* gas-phase reaction Ga(iPr-amd) + H2O → Ga(OH) + HiPr-amd, iPr-amd: N,N'-diisopropylacetamidinato: transition-state theory on ωB97M(2)//PBE0-D3(BJ) (remark: not checked against measurements; the saddle lies below the separated products; the reactants first form a complex; the barrier from the reactants' complex may be much higher) log10(k′/s⁻¹), with k′ the pseudo-first-order rate constant at 100 Pa co-reactant and 200 °C 2.8, log10(k′/s⁻¹), with k′ the pseudo-first-order rate constant at 100 Pa co-reactant and 300 °C 2.6, log10(k′/s⁻¹), with k′ the pseudo-first-order rate constant at 100 Pa co-reactant and 400 °C 2.5